DFT-PBEsol run on Y_Hf defect in an a-HfO2/a-SiO2 stack between TiN(001) electrodes with 1.7 surplus O/nm², 2.6 Å from the electrode's outer plane at interface 1 (with the amorphous HfO2), at a site bonded to 1 N + 6 O, 8.6×10¹³ per cm² (remark: one site in one model) finished: number of Bader electrons that the electrode gains from the defect = -0.46, Bader charge of the Y atom = 2.10 e
DD-r2SCAN run on antiferrodistortive SrTiO3, W-for-Ti substitution (W_Ti), net spin 0 μB at charge +2 and 1 μB at charge +1 (remark: depends on the cell's size; may include a distortion of the host itself; such barriers missed their lab check, and real ones can be far lower) finished: classical capture barrier from the configuration-coordinate curves (hole capture at charge +1) = 1.77 eV
DD-r2SCAN run on zinc-blende BAs, Bi-for-B substitution (Bi_B), in its lowest form at each charge (remark: not checked against measurements) finished: relaxation volume (charge +1, Fermi level at the valence band top) = 29.2 Å³, relaxation volume (charge +1, Fermi level at the conduction band bottom) = 28.1 Å³, slope of the formation energy with tensile biaxial strain in the (001) plane (charge +1, Fermi level at the valence band top) = -406 meV/%, slope of the formation energy with tensile strain under uniaxial stress along [110] (charge +1, Fermi level at the valence band top) = -200 meV/%
DD-RSH-CAM run on triclinic Ge4Se3S (P-1), N-for-Se substitution (N_Se), an ordered alloy, on the 2i site with 3 Ge neighbours at a mean 2.56 Å (remark: a lower state may be missing; a further charge may be stable; this method missed its lab check) finished: highest stable charge = 0.00 e, lowest stable charge = -1 e
HSE06//r2SCAN+rVV10 run on initially clean Si(111)-(2×2) adatom–rest-atom surface after adsorption of 3.9 F atoms per nm², removal of one surface atom as SiF2(g), 1.53 nm² cell (remark: not checked against measurements; an upper bound) finished: removal energy (at the easiest site found, with any ligands taken from the surface) = 3.43 eV
DFT (r2SCAN) run on wurtzite AlN (P63mc), Li on Al's site next to Li on Al's site, in its lowest form at each charge (remark: the pair may not be bound; not checked against measurements) finished: lowest principal value of the elastic dipole (positive if it expands the crystal) (charge -2, Fermi level at the valence band top) = -5.8 eV, middle principal value of the elastic dipole (positive if it expands the crystal) (charge -2, Fermi level at the valence band top) = 16.8 eV, highest principal value of the elastic dipole (positive if it expands the crystal) (charge -2, Fermi level at the valence band top) = 20.2 eV
DFT-PBEsol run on α-cristobalite SiO2(101) with 4.9 single silanols per nm², band of the O-H stretch of weakly hydrogen-bonded OH bonded to Si (one mode per cell) at the reacting site after the step O-H* + SiMe3(NEt2) → O-SiMe2(NEt2)* + CH4, 1.6 nm² cell (remark: such values missed their lab check in r2SCAN+rVV10; the product may have lower forms) finished: harmonic wavenumber = 3543 cm-1
RPBE-D3//r2SCAN+rVV10 run on C2H4 adsorbed on aminated monoclinic HfO2(001), with 3.8 bridging NH2 and 3.8 bridging OH per nm², coverage 0.95 per nm², intact (remark: not checked against measurements; the surface is metastable, as it has a lower form) finished: adsorption energy (negative if bound) = -0.36 eV
PBEsol ΔSCF on r2SCAN geometries run on GaN, interstitial Ta (Ta_i), charge +3, atom: Ta with 5 N at 1.97 to 2.72 Å and 1 Ga at 2.42 Å, part of the defect (remark: such values missed their lab check, which had only other elements; metastable, as the same atoms form a lower defect; the frozen core may make Ta's shifts 10 to 20% too large) finished: core-level Ta 4f binding-energy shift (relative to Ta on Ga's site at charge +2) = -0.30 eV
r2SCAN+rVV10//rev-vdW-DF2 run on CH2NH* → CH2* + NH* on Co/Si-terminated CoSi2(110) (remark: not checked against measurements) finished: reaction energy (each species adsorbed separately) = -0.91 eV
CCSD(T)//ωB97X-D3(BJ) run on gaseous Si(CH2SiMe3)F3, name: trifluoro(trimethylsilylmethyl)silane (remark: not checked against measurements; the ion is at best metastable) finished: anion vertical detachment energy = 1.80 eV
hybrid DFT (HSE06) run on B1 PbSe, Ru-for-Pb substitution (Ru_Pb) (remark: this method missed its lab check) finished: highest stable charge = 1 e, lowest stable charge = 0.00 e
rev-vdW-DF2 run on CHCCH(CH)O adsorbate on Ir(100) finished: shortest bond from adsorbate C to surface Ir = 2.05 Å, shortest bond from adsorbate O to surface Ir = 2.11 Å, C-H bond length within the adsorbate = 1.10 Å, longest C-C bond length within the adsorbate = 1.54 Å, C-O bond length within the adsorbate = 1.47 Å
DD-PBE0 on HSE06 geometries run on α-Al2O3 (R-3c), Y-for-Al substitution neighboring a Cl-for-O substitution (Y_Al–Cl_O), charge +2, spin 1/2, about C1 symmetry, nucleus: Al with 6 O at 1.84 to 1.96 Å, 1.93 Å from the atom with the most spin (remark: the isotropic part lacks core polarization) finished: isotropic ²⁷Al hyperfine coupling a = -16.4 MHz, axial ²⁷Al hyperfine coupling b (A∥ = a + 2b) = 1.73 MHz
rev-vdW-DF2 run on CCHCHCHCHCC adsorbed on Al/Cu-terminated θ-CuAl2(101) finished: shortest bond from adsorbate C to surface Al = 1.96 Å, shortest bond from adsorbate C to surface Cu = 2.12 Å, longest C-C bond length within the adsorbate = 1.42 Å
r2SCAN ΔSCF run on TaN(001)/a-HfO2/TaN(001) stack with 4.8 extra O atoms per nm², Hf atom (bonded to 1 H at 2.00 Å and 5 O at 2.01 to 2.27 Å; bonded to the added H; 3.4 Å into the amorphous HfO2 from the electrode's outer plane) at interstitial H (1.8 Å into the amorphous HfO2 from the electrode's outer plane) in a stack (remark: atoms' shifts narrowly missed their lab check; one small model of the interface; the stack has a lower, rebuilt form; a final state screened by an electron from the metal, up to 1 eV under the poorly screened one; the oxide's binding energies are probably too high) finished: difference of the Hf 4f binding energy from that of gaseous HfF4 (the solid's counted from the Fermi level, and the gas's from the vacuum level) = -8.15 eV
harmonic transition-state theory on r2SCAN+rVV10//rev-vdW-DF2 run on SiHCl3* → SiHCl2* + Cl* over Si-terminated NiSi2(111) in the presence of 7.8 CO per nm², 1.15 nm² cell (remark: the same calculation in rev-vdW-DF2 missed its lab check on clean surfaces' barriers; the layer has a lower arrangement that the search missed; the surface itself rearranges; counts from the reactant's rearranged layer; the top may be too high, as its layer is in a higher form than the reactant's; the layer is metastable; the barrier may be too low, as DFT didn't follow the whole path) finished: log10 of the reaction probability per collision from the gas (300 °C, if the layer doesn't block it) = -17.2
DFT (r2SCAN) run on single F-for-O substitution in an amorphous oxide with cation composition In:Ga:Zn = 10:1:1, at an O site originally bonded to In at 2.07 Å, In at 2.10 Å, In at 2.16 Å (remark: a learned potential made the glass; not checked against measurements; one site in one model) finished: Fermi level, counted upwards from the conduction band minimum, at which the ion takes two electrons and parts into a neutral O vacancy and a distant ion (charge +1) = 1.09 eV
r2SCAN on r2SCAN+rVV10 geometries run on pristine TiN (100) facet, Si atom (bonded to 4 O, and to N of the surface) of intact adsorbed Si(OEt)4, coverage 0.86 per nm² finished: Bader charge of Si (ground state) = 3.16 e
r2SCAN with semicore states run on amorphous Ga-Zn mixed oxide with a molar Ga-to-Zn ratio of 1:5, Zn atom (bonded to 4 O at 1.93 to 1.99 Å), defect-free, quenched sample 3 (remark: such values missed their lab check; a learned potential made the glass; the sign means little, as η is near 1) finished: quadrupole coupling C_Q of ⁶⁷Zn = 14.7 MHz
DD-PBE0 on HSE06 geometries run on rutile SnO2 (P42/mnm), Pt on Sn's site, charge +1, spin 1/2, about D2h symmetry, nucleus: Sn with 6 O at 2.06 to 2.07 Å, 4.77 Å from the atom with the most spin, mean of 4 alike (remark: the isotropic part lacks core polarization) finished: isotropic ¹¹⁹Sn hyperfine coupling a = 2.26 MHz, axial ¹¹⁹Sn hyperfine coupling b (A∥ = a + 2b) = -0.31 MHz
harmonic transition-state theory on optB88-vdW//rev-vdW-DF2 run on reaction Rh(acac)(cod)* → Rh(acac)* + cod* on Rh(111) precovered with 11.4 Al per nm², 1.57 nm² cell, acac: acetylacetonate, cod: 1,5-cyclooctadiene (remark: the same calculation in rev-vdW-DF2 missed its lab check on clean surfaces' barriers; a bond is so stretched that an adsorbate may be little more than its pieces; the layer has a lower arrangement that the search missed; the barrier may be far too high, as the path may not begin at the reactant's lowest pose; the saddle has no imaginary mode on a rigid slab; the surface itself rearranges; the search may have missed a lower arrangement of the layer; may be too fast, as any rise to the separated fragments isn't counted) finished: log10 of the forward rate constant in s⁻¹ (200 °C) = 1.9, log10 of the forward rate constant in s⁻¹ (300 °C) = 4.1, log10 of the forward rate constant in s⁻¹ (400 °C) = 5.6
DFT (r2SCAN) run on Si at the Σ5 (310)/[001] symmetric tilt GB in body-centred cubic Ta, substituting for Ta 3.3 Å from the boundary plane, one solute atom per 1.04 nm² (remark: this method missed its lab check) finished: segregation energy from a substitutional site in bulk Ta (negative if bound) = -0.91 eV
DFT-PBEsol run on clean p(2×2)-reconstructed Ge(100) surface with asymmetric dimers, band of the symmetric C-H stretch of CH3 bonded to N (5 modes per cell) at the reacting site after the step Hf(NMe2)4 → Hf(NMe2)3* + NMe2*, 1.3 nm² cell (remark: not checked against measurements; another conformer than in r2SCAN+rVV10; the product may have lower forms; rough, from few k-points) finished: infrared intensity (per cell, summed over both in-plane directions) = 450 km/mol
hybrid DFT (HSE06) run on zircon-type HfSiO4, Sc-for-Hf substitution (Sc_Hf), charge +1, spin 1, about C1 symmetry, nucleus: Si with 4 O at 1.60 to 1.71 Å, 1.71 Å from the atom with the most spin (remark: a lower, rearranged state exists) finished: net spin on the atom (in its Voronoi cell) = -0.012 electrons, net s spin on the atom (in its PAW sphere) = -0.003 electrons, net p spin on the atom (in its PAW sphere) = -0.010 electrons, net d spin on the atom (in its PAW sphere) = -0.002 electrons
r2SCAN+rVV10 run on HfF4 (100), reaction Hf(tfac)* + F* + Htfac(g) → Hf(tfac)2* + HF(g) (tfac = trifluoroacetylacetonate) at a top Hf atom (originally bonded to 6 F), 1.52 nm² cell (remark: not checked against measurements; a state may be metastable) finished: reaction energy of the ligand's uptake = -0.08 eV
ωB97X-D3(BJ) run on In(CH3)2Cl···Sn(CH3)Cl3 product complex formed by gas-phase ligand exchange between In(CH3)3 and SnCl4, singlet finished: entropy at 298 K and 1 bar relative to the separated reactants = -164.0 J/(mol K), In-Cl distance (additional bond between the two reactants) = 2.67 Å, In-Cl Mayer bond order (additional bond between the two reactants) = 0.35, total Hirshfeld charge on the first reactant's atoms = 0.24 e
PBE0-D3(BJ)//ωB97X-D3(BJ) run on protonolysis reaction Mo(NH2)2F4(g) + NH3(g) → Mo(NH2)3F3(g) + HF(g) (remark: the same calculation in ωB97M-V missed its lab check on transition metals' reaction enthalpies) finished: reaction enthalpy at 298 K = 28.9 kJ/mol
r2SCAN on r2SCAN+rVV10 geometries run on bare Cu(100), Si atom (in Cl2HSi; bonded to H and 2 Cl, and to 4 Cu of the surface) of reacted SiHCl3 (split into Cl2HSi (on Cu) and Cl (on Cu)), coverage 0.99 per nm² (remark: other products may be lower) finished: Bader charge of Si (ground state) = 1.75 e, Bader charge of Si (with the core hole, counting its charge) = 0.92 e, adsorbate's gain of Bader electrons with the core hole (which overstates the charge transfer) = 1.05
HSE06 on r2SCAN+rVV10 geometries run on SnSSe-on-SnSe2 bilayer, AbC BcA stacked, with the SnSSe layer ordered S-Sn-Se upward, sites lettered from the bottom, anions in capitals, strained to a common lattice (remark: not checked against measurements) finished: valence band maximum relative to the vacuum above (at 0.24 of the way from Γ to M) = -6.143 eV, share of the valence band maximum on layer 1 from the bottom = 100 %, share of the valence band maximum on layer 2 from the bottom = 0.00 %, conduction band minimum relative to the vacuum above (at M) = -5.053 eV, share of the conduction band minimum on layer 1 from the bottom = 25 %, share of the conduction band minimum on layer 2 from the bottom = 75 %
r2SCAN-D4/SMD//B3LYP-D4 run on the aqueous oxidation of the Ge-H bond of Ge(GeH3)3-H (a cluster model of germanium) by H2SO5, 3 further explicit waters, etchant at 1 mol/L, its parts already together, one-step oxidation (remark: this method missed its lab check; B3LYP-D4 and ωB97M-V disagree, so the saddle may be misplaced; ωB97M-V's barriers for Ge and SiGe are far above those from measured etch rates) finished: Gibbs energy barrier at 25 °C (largest rise from the reactants or any minimum reached first) = 55.2 kJ/mol, log10 of the Eyring rate per bond in s⁻¹ (25 °C, 1 mol/L of preassociated etchant) = 3.1
hybrid DFT (HSE06) run on a Ga vacancy near the interface of pseudomorphic Al0.5Ga0.5N on GaN(0001), 1.6 Å into the Al0.5Ga0.5N from interface 1, the Ga face, (0001), of GaN against Al0.5Ga0.5N, at a site bonded to 4 N (remark: one site in one model; this method missed its lab check) finished: isotropic N-14 hyperfine coupling of the atom with the most spin (charge state 0) = 10.3 MHz